Simulation summary

| compound | symmetry | case | functional | remark | ordinary Hall coefficient R_0 in the weak-field limit at 295 K (negative for electron-like carriers) [×10⁻¹⁰ m³/C] |
|---|---|---|---|---|---|
| L12 Pt3Y | #221 | r2SCAN structure | r2SCAN + Boltzmann transport with a constant relaxation time | this method missed its lab check on Hall coefficients for a constant mean free path | 2.21 |